Calculated properties

Formula  Symmetry  Case  Theory  Remark  Result
rutile stannic oxide  -  point defect Rh_Sn  DD-RSH-CAM  this charge state isn't settled  r_min(Rh–O), charge state q = +3 1.90 Å; off-centre displacement of the Rh atom at charge +3 0.13 Å
B-tantala  -  point defect Rh_Ta  DD-RSH-CAM  -  r_min(Rh–O), charge state q = 0 1.76 Å; off-centre displacement of the Rh atom at charge 0 0.17 Å; r_min(Rh–O), charge state q = -1 1.88 Å; off-centre displacement of the Rh atom at charge -1 0.17 Å; r_min(Rh–O), charge state q = -2 1.94 Å; off-centre displacement of the Rh atom at charge -2 0.18 Å
anatase TiO2  I41/amd  Rh on Ti's site  DD-RSH-CAM  -  r_min(Rh–O), charge state q = -1 2.01 Å; off-centre displacement of the Rh atom at charge -1 0.00 Å
α-stannous oxide  P4/nmm  point defect Rh_Sn  HSE  -  r_min(Rh–O), charge state q = 0 1.96 Å; off-centre displacement of the Rh atom at charge 0 0.76 Å; r_min(Rh–O), charge state q = -1 2.05 Å; off-centre displacement of the Rh atom at charge -1 0.92 Å
rhombohedral ZnInGaO4 (indium gallium zinc oxide)  R3m  point defect Rh_In  DD-RSH-CAM  -  r_min(Rh–O), charge state q = +4 1.87 Å; off-centre displacement of the Rh atom at charge +4 0.11 Å; r_min(Rh–O), charge state q = +2 1.86 Å; off-centre displacement of the Rh atom at charge +2 0.02 Å; r_min(Rh–O), charge state q = +1 1.99 Å; off-centre displacement of the Rh atom at charge +1 0.02 Å